formula  symmetry  system  functional  remark  result
MnRu6V5  Cmmm, #65  (010) facet, 18.9 Å film  DFT (PBEsol)  not the ground state  work function 4.88 eV
Ru2Ta3W  Imma, #74  (001) facet, 13.4 Å film  r2SCAN meta-GGA  -  surface energy 2.97 J/m²
HfMgPt2Sb2  I-42d, #122  (110) facet, 8.9 Å film  r2SCAN meta-GGA  -  mean distance to the nearest neighbour 2.665 Å; distance between the film's outermost nuclei 7.121 Å; shortest distance between two atoms 2.563 Å
HfInScZn  P4mm, #99  (110) facet, 4.5 Å film  r2SCAN meta-GGA  -  density of states within about 0.2 eV of the Fermi level 1.457 states/eV per atom
Al3As2InSb2  P3m1, #156  (11-20) facet, 4.2 Å film  DFT (PBEsol)  -  ionization potential 5.42 eV
C2Ni3Pd3  C2, #5  -  PET-OMat-S (machine-learned potential)  -  volume 11.6 Å³ per atom
MgSbSe2Br  -  (110) film, about 11 Å thick (on the ordered crystal's own axes), with I for the outermost Br  HISS+SOC  -  ionization potential 6.42 eV
AsB5P2Sb2  R3m, #160  -  BLYP+D3(BJ)  -  mean electron effective mass 0.32 electron masses
Co3CsO6  C2/m, #12  neutral oxygen monovacancy (VO) (site 1 of 2), 30-atom cell  DFT-LDA  -  density of states within about 0.4 eV of the Fermi level 0.864 states/eV per atom
Al3Co4Fe  P4/mmm, #123  (110) facet, 8.0 Å film  r2SCAN meta-GGA  -  net magnetic moment 0.81 μB per atom
AgAu2Nb  P4/mmm, #123  (110) facet, 6.1 Å film  rMS-RPBEl  doubtful: it includes the strain energy of another functional's geometry  surface energy 1.42 J/m²
AlCd2CuSe4  I-4, #82  -  B3PW91  -  calculated band gap 1.87 eV
Au2In2Sn  P-3m1, #164  (10-11) facet, 10.1 Å film  DFT-LDA  doubtful: it includes the strain energy of another functional's geometry  surface energy 0.74 J/m²
O6Pd3Zn  Cmmm, #65  neutral palladium monovacancy (VPd) (6-fold site), 40-atom cell, from the pure elements  SOGGA11  doubtful: it includes the strain energy of another functional's geometry  formation energy 4.15 eV
BaO3Sn2  Pca21, #29  neutral tin monovacancy (VSn) (site 2 of 2), 24-atom cell  DFT (PBEsol)  -  calculated widest gap near the Fermi level 1.208 eV; calculated gap between filled and empty levels 0.000 eV
LaYBi  P4/nmm  -  SevenNet-l3i5 (machine-learned potential)  -  elastic constant C44 8.27 GPa; Poisson's ratio (Hill average) 0.393; longitudinal speed of sound in a polycrystal 3.011 km/s; transverse speed of sound in a polycrystal 1.265 km/s; elastic Debye temperature 133.4 K
Cd2S3SeZn2  P2, #3  iodine at the selenium position (ISe), 1 in 4  r2SCAN meta-GGA  -  calculated widest gap near the Fermi level 1.699 eV; calculated gap between filled and empty levels 0.000 eV
Sc10Ga3Bi3  P-62m  neutral Sc-on-Bi antisite, 32-atom cell  SOGGA  -  density of states within about 0.4 eV of the Fermi level 0.969 states/eV per atom
Co3IrSi2  Pmc21, #26  neutral silicon-on-cobalt antisite (SiCo) (next to 4 Co, 4 Ir and 5 Si), 24-atom cell, from the pure elements  MACE-MPA-0 (machine-learned potential)  -  formation energy 0.37 eV
HfTiGe2O8  Imm2  -  SCAN  -  volume 10.4 Å³ per atom
Co2HfSi2  I4/mmm  Bi substituting for Hf, 1 in 5  OFR2  -  density of states within about 0.4 eV of the Fermi level 0.562 states/eV per atom
LaMnRuP2  I-4m2  -  HSE06 hybrid DFT  -  density of states within about 0.2 eV of the Fermi level 0.396 states/eV per atom
CrTa4  I4/m, #87  (100) facet, 3.6 Å film  rev-vdW-DF2+SOC  -  net magnetic moment 0.68 μB per atom
Ga2Ir  P-62m, #189  -  r2SCAN+SOC  -  density of states within about 0.2 eV of the Fermi level 0.270 states/eV per atom
AsLu12PS8  Amm2, #38  -  SOGGA  -  density of states within about 0.4 eV of the Fermi level 0.516 states/eV per atom
Pd7Au3  C2/m  -  r2SCAN meta-GGA  -  shortest distance between two atoms 2.785 Å
CrIr5  Cmmm, #65  tungsten at the chromium position (WCr), 1 in 6  DFT (PBEsol)  -  density of states within about 0.4 eV of the Fermi level 0.843 states/eV per atom; spin polarisation near the Fermi level 14.25 %; net spin moment of the cell 3.896 μB; largest spin moment on one atom 1.157 μB
FeNb2  I4/mcm, #140  -  r2SCAN meta-GGA  -  calculated band gap 0.00 eV
Al5RhZr  P4/mmm, #123  neutral native rhodium interstitial (Rh_i), 28-atom cell  OFR2  -  density of states within about 0.4 eV of the Fermi level 0.300 states/eV per atom
AuCoO2  P63/mmc, #194  zinc at the cobalt position (ZnCo), 1 in 8  HSE06 hybrid DFT  -  calculated gap between filled and empty levels 0.000 eV
NY3Zn  Cmcm, #63  -  HSE06 hybrid DFT  -  density of states within about 0.4 eV of the Fermi level 0.658 states/eV per atom
Al4Co3  C2/m, #12  -  r2SCAN meta-GGA  -  calculated band gap 0.00 eV